DFT results

1. low-density non-crystalline InGaZnO₄ (mass density 5.24 g/cm³), O atom (bonded to 2 Ga and 1 Zn; 3.06 Å from the defect) at interstitial H (charge -1; as a hydroxyl; nearest metals Zn at 2.4 Å, In at 2.7 Å, Zn at 2.8 Å, In at 2.9 Å and In at 2.9 Å): DFT (r2SCAN) (remark: such values missed their lab check; a learned potential made the glass; it may ionize in a larger cell; metals trap two of the electrons, and in HSE06 such forms are almost never as stable as charge +1; the sign means little, as η is near 1) quadrupole coupling C_Q of ¹⁷O 5.65 MHz, field-gradient asymmetry η 0.90
2. gas-phase reaction Mo((CH3)3CN)2(N(CH3)2)2 → Mo((CH3)3CN)2(CH3NCH2) + HN(CH3)2: RPBE//PBE0-D3(BJ) (remark: the same calculation in ωB97M-V missed its lab check on main-group barriers; the saddle lies below the separated products) activation enthalpy at 298 K (one step) 160.0 kJ/mol
3. Si segregated to the (213̄1) twin boundary of hcp Ru, replacing ruthenium 1.7 Å from the grain-boundary plane, one solute atom for every 0.93 nm²: DFT (r2SCAN) (remark: this method missed its lab check) segregation energy from a substitutional site in bulk Ru (negative if bound) -0.88 eV
4. NH₂ on the Hf/N-terminated (100) surface of HfN: rev-vdW-DF2 (remark: this method missed its lab check; the program warned about an electronic state) formation energy (against NH3(g) and H2(g)) -1.13 eV